Calculated properties

tetragonal YCaC4 in I4_1/amd was studied in r2SCAN, where its density ρ equals 3.36 g/cm3, its formation energy with respect to competing phases equals 70 meV atom⁻¹, its E_coh equals 6.36 eV/atom and its D(EF) equals 0.12 per eV per atom.
AgTe2 in P-3m1 was studied in r2SCAN+rVV10, where its density ρ equals 7.66 g/cm3, its formation energy with respect to competing phases equals 57 meV atom⁻¹, its E_coh equals 2.71 eV/atom and its D(EF) equals 0.47 per eV per atom.
monoclinic Ta4Ti7N12 in C2/m was studied in r2SCAN, where its density ρ equals 8.73 g/cm3, its E_coh equals 6.98 eV/atom and its D(EF) equals 0.292 per eV per atom.
Within r2SCAN, orthorhombic AuO2 in Pnnm is found to have a density ρ of 9.01 g/cm3 and an E_coh of 2.84 eV/atom.
Pb4MgS5 in C2/m was studied in r2SCAN+rVV10, where its density ρ equals 6.86 g/cm3 and its E_coh equals 3.80 eV/atom.
Within r2SCAN+rVV10, Au2SbAsTe2 in Cc is found to have a density ρ of 8.99 g/cm3, a formation energy with respect to competing phases of 6 meV atom⁻¹ and an E_coh of 3.16 eV/atom.
tetragonal Nb2BaO6 in P4/mmm was studied in r2SCAN, where its density ρ equals 5.45 g/cm3 and its E_coh equals 6.60 eV/atom. As measured, Nb2BaO6 (phase not stated) has a density of 5.44 g/cm³.
tetragonal Bi2Be2K in I4/mmm was studied in r2SCAN, where its density ρ equals 6.18 g/cm3, its formation energy with respect to competing phases equals 180 meV atom⁻¹, its E_coh equals 2.63 eV/atom and its D(EF) equals 0.16 per eV per atom.
ScTaBe7 in R-3m was studied in r2SCAN, where its density ρ equals 4.96 g/cm3, its formation energy with respect to competing phases equals 15 meV atom⁻¹, its E_coh equals 4.50 eV/atom and its D(EF) equals 0.38 per eV per atom.
Within rev-vdW-DF2, tellurantimony (Sb2Te3) is found to have a density ρ of 6.35 g/cm3, a formation energy with respect to competing phases of -30 meV atom⁻¹ and a D(EF) of 0.00 per eV per atom. When Sb2Te3 (R-3m) is measured, the density is 6.44 g/cm³ (298 K).
monoclinic V2HgO6 in C2/m was studied in r2SCAN+U, where its density ρ equals 5.84 g/cm3 and its formation energy with respect to competing phases equals -13 meV atom⁻¹.
Within r2SCAN+rVV10, rhombohedral Ag2Ba3 in R-3 is found to have a density ρ of 5.23 g/cm3, a formation energy with respect to competing phases of 5 meV atom⁻¹, an E_coh of 2.78 eV/atom and a D(EF) of 0.97 per eV per atom.
Within r2SCAN, tetragonal Co4Fe3Mn2 in I4/mmm is found to have a density ρ of 8.03 g/cm3, a formation energy with respect to competing phases of 14 meV atom⁻¹, an E_coh of 4.59 eV/atom and a D(EF) of 0.26 per eV per atom.
monoclinic Be2Si2As3P in C2 was studied in r2SCAN, where its density ρ equals 3.73 g/cm3, its formation energy with respect to competing phases equals 4 meV atom⁻¹ and its E_coh equals 3.94 eV/atom.
Within r2SCAN, tetragonal Zn2Cu3Pd in P4/mmm is found to have a density ρ of 9.38 g/cm3, a formation energy with respect to competing phases of 35 meV atom⁻¹, an E_coh of 3.34 eV/atom and a D(EF) of 0.31 per eV per atom.
Within r2SCAN, tetragonal Be3SiAs2Te2 in P-4m2 is found to have a density ρ of 4.63 g/cm3, a formation energy with respect to competing phases of 19 meV atom⁻¹ and an E_coh of 3.66 eV/atom.
rhombohedral Sn3CuPt3Hf3CaSb in R3m was studied in r2SCAN, where its density ρ equals 10.94 g/cm3, its formation energy with respect to competing phases equals 67 meV atom⁻¹ and its E_coh equals 5.49 eV/atom.
Within r2SCAN, tetragonal Sn2Pb2Cu4Li7Na in P-42m is found to have a density ρ of 6.18 g/cm3, a formation energy with respect to competing phases of 55 meV atom⁻¹, an E_coh of 2.74 eV/atom and a D(EF) of 0.27 per eV per atom.
Within r2SCAN+rVV10, rhombohedral SiAs in R3m is found to have a density ρ of 3.75 g/cm3, a formation energy with respect to competing phases of 15 meV atom⁻¹ and an E_coh of 4.04 eV/atom. Experiment gives SiAs (C2/m) a density of 3.76 g/cm³.
Within r2SCAN, rhombohedral ZnNb2Zr2 in R-3m is found to have a density ρ of 7.42 g/cm3, a formation energy with respect to competing phases of 151 meV atom⁻¹, an E_coh of 5.10 eV/atom and a D(EF) of 0.72 per eV per atom.
cubic ZnCu3O4 in P-43n was studied in r2SCAN+U, where its density ρ equals 6.56 g/cm3 and its formation energy with respect to competing phases equals 57 meV atom⁻¹.
Tl2S3 in P63mc was studied in optB86b-vdW, where its density ρ equals 7.13 g/cm3 and its formation energy with respect to competing phases equals 164 meV atom⁻¹.
Within r2SCAN, tetragonal MgNa3As in P4/nmm is found to have a density ρ of 1.92 g/cm3, a formation energy with respect to competing phases of 40 meV atom⁻¹, an E_coh of 2.00 eV/atom and a D(EF) of 0.22 per eV per atom.
Within r2SCAN, orthorhombic Be2CuBS4 in Pmn2_1 is found to have a density ρ of 3.21 g/cm3, a formation energy with respect to competing phases of 5 meV atom⁻¹ and an E_coh of 4.52 eV/atom.
Within r2SCAN, monoclinic AlCu3 in C2/m is found to have a density ρ of 7.50 g/cm3, a formation energy with respect to competing phases of -2 meV atom⁻¹, an E_coh of 4.02 eV/atom and a D(EF) of 0.29 per eV per atom.
Within r2SCAN, PdH in R3m is found to have a density ρ of 9.72 g/cm3, a formation energy with respect to competing phases of 37 meV atom⁻¹, an E_coh of 3.29 eV/atom and a D(EF) of 0.23 per eV per atom. Experimentally, PdH (Fm-3m) has a cohesive energy of 3.29 eV per atom.
orthorhombic ZrInF5 in Cmce was studied in r2SCAN, where its density ρ equals 4.73 g/cm3, its formation energy with respect to competing phases equals 15 meV atom⁻¹ and its E_coh equals 5.20 eV/atom.
triclinic BiNa3Sb2Se6 in P-1 was studied in r2SCAN, where its density ρ equals 5.10 g/cm3, its formation energy with respect to competing phases equals 19 meV atom⁻¹ and its E_coh equals 2.92 eV/atom.
hexagonal Cd3HgSe4 in P6_3mc was studied in r2SCAN+rVV10, where its density ρ equals 6.20 g/cm3, its formation energy with respect to competing phases equals 11 meV atom⁻¹ and its E_coh equals 2.54 eV/atom.
Within r2SCAN+U+rVV10, tetragonal NbZrMnK5O5F6 in P-42_1m is found to have a density ρ of 3.63 g/cm3 and a formation energy with respect to competing phases of 11 meV atom⁻¹.
orthorhombic PtIrTaTiSi2 in Pmm2 was studied in PBEsol, where its density ρ equals 11.03 g/cm3 and its formation energy with respect to competing phases equals 140 meV atom⁻¹.
Within r2SCAN, trigonal Al4Hf4C7 in P-3m1 is found to have a density ρ of 8.37 g/cm3, a formation energy with respect to competing phases of 20 meV atom⁻¹, an E_coh of 6.89 eV/atom and a D(EF) of 0.13 per eV per atom.